Computed values

| Compound | Space group | Case | Theory | Result |
|---|---|---|---|---|
| Cd3BaO4 | Cmmm | - | v2-sregTM | electronic density of states near the Fermi level (within about 0.2 eV) 0.122 states/eV per atom |
| TiZr3S6Se2 | R-3m | - | DFT-r2SCAN | theoretical energy gap 0.16 eV |
| ordered In0.875Al0.125Sb | Pmm2, no. 25 | - | DFT-HSE06 | theoretical energy gap 0.00 eV |
| Cu2CrSe4 | I-42m, no. 121 | ε = +2% along [001], all other strain components zero | r²SCANh | theoretical smallest valence-to-conduction band gap at the same k-point 0.990 eV |